rhombohedral TiAl2SrO6 (space group R32), under 1.5 GPa pressure
functional: DFT (r2SCAN)
harmonic mean of the directional hole effective masses: 1.334 m₀

β-Ge3N4 (space group P63/m)
functional: r2SCAN+rVV10
remark: doubtful
harmonic mean of the directional hole effective masses: 6.181 m₀

tetragonal SnTiPbBaO6 (space group P4/nmm)
functional: DFT (PBEsol)
remark: doubtful
harmonic mean of the directional hole effective masses: 1.500 m₀

orthorhombic InAgSTe (space group I2_12_12_1)
functional: PBE+D3
harmonic mean of the directional hole effective masses: 0.164 m₀
G_VRH: 11.71 GPa
polycrystalline Young's modulus (Hill): 32.53 GPa

orthorhombic Sn2SbTaO6 (space group Amm2)
functional: rev-vdW-DF2
harmonic mean of the directional hole effective masses: 0.661 m₀

demicheleite-(Cl) (bismuth sulfide chloride) (space group Pnma), +0.5% (001) biaxial strain
functional: PBE+D3(BJ)
harmonic mean of the directional hole effective masses: 0.752 m₀
elastic strain energy: 0.132 meV atom⁻¹
mean in-plane stress (negative in compression): 0.184 GPa

cubic calcium zirconium oxide, under 1.5 GPa pressure
functional: DFT (r2SCAN)
remark: doubtful
harmonic mean of the directional hole effective masses: 1.282 m₀

Mg3ZnSn2O8 (space group R-3m), +1.6% uniaxial strain along [0001]
functional: DFT (PBEsol)
remark: doubtful
harmonic mean of the directional hole effective masses: 1.886 m₀

monoclinic ZnMg5SSe5 (space group Pm)
functional: DFT (PBE)
harmonic mean of the directional hole effective masses: 0.495 m₀

orthorhombic YAlO3 (yttrium orthoaluminate) (space group Imma)
functional: DFT (PBEsol)
harmonic mean of the directional hole effective masses: 0.962 m₀

cubic AlN (aluminum nitride) (space group F-43m)
functional: DFT (LDA)
remark: doubtful
harmonic mean of the directional hole effective masses: 0.664 m₀

triclinic Hf3Se2S4 (space group P-1)
functional: GLLB-SC
harmonic mean of the directional hole effective masses: 0.773 m₀

monoclinic ordered Mg0.5Zn0.5Se (space group Cm)
functional: DFT (r2SCAN)
harmonic mean of the directional hole effective masses: 0.456 m₀

rhombohedral AlInS3 (space group R-3)
functional: DFT (PBEsol)
harmonic mean of the directional hole effective masses: 0.688 m₀

Ba2SrTi3O9 (space group Cmmm)
functional: DFT (PBEsol)
remark: doubtful
harmonic mean of the directional hole effective masses: 1.137 m₀

rhombohedral Ge4SnSiN8 (space group R3m), +1% (0001) biaxial strain
functional: PW91
harmonic mean of the directional hole effective masses: 0.750 m₀

PbSi5N8 (space group I-4)
functional: GFN1-xTB (tight binding)
harmonic mean of the directional hole effective masses: 1.681 m₀
G_VRH: 82.38 GPa
polycrystalline Young's modulus (Hill): 214.2 GPa
C11: 260.8 GPa
C12: 145.2 GPa

tetragonal bismuthyl chloride (space group P4/nmm)
functional: PBE+D3(BJ)
harmonic mean of the directional hole effective masses: 1.139 m₀

PbZnI4 (space group P3m1), on the lattice of PbCdI4
functional: PBEsol+D3
harmonic mean of the directional hole effective masses: 0.696 m₀

WMo3Te8 (space group Imm2), -2.4% uniaxial strain along [010]
functional: rev-vdW-DF2
harmonic mean of the directional hole effective masses: 1.322 m₀
elastic strain energy: 2.547 meV atom⁻¹
uniaxial stress (tension positive): -1.340 GPa

hexagonal SiO2 (silicon dioxide) (space group P6_322), +1.2% (0001) biaxial strain
functional: DFT (PBE)
remark: doubtful
harmonic mean of the directional hole effective masses: 1.701 m₀

hexagonal ordered W0.5Mo0.5S2 (space group P-6m2), strained +5.4% in shear between [1-100] and [0001]
functional: GFN1-xTB (tight binding)
remark: doubtful: it relaxed to a cell whose proportions differ from the given one's by over 8%
harmonic mean of the directional hole effective masses: 0.710 m₀
elastic strain energy: 1.261 meV atom⁻¹
shearing stress: 0.332 GPa

trigonal Mg3SSeTe (space group P3m1)
functional: PW91
harmonic mean of the directional hole effective masses: 0.479 m₀
G_VRH: 15.67 GPa
polycrystalline Young's modulus (Hill): 41.84 GPa
C11: 68.25 GPa
C12: 30.79 GPa

rhombohedral Sc2BaB2O7 (space group R32)
functional: DFT (LDA)
remark: doubtful
harmonic mean of the directional hole effective masses: 2.148 m₀